First-principles data

cubic ZnSe, Au_i by DD-RSH-CAM → nearest-neighbour Au–Se distance, charge state +1 2.41 Å, nearest-neighbour Au–Se distance, charge state 0 2.38 Å, nearest-neighbour Au–Zn distance, charge state -1 2.46 Å
orthorhombic GeAsSe (space group Pnna), Au_i by r2SCAN+rVV10 (remark: this charge state isn't settled) → nearest-neighbour Au–Se distance, charge state -2 2.42 Å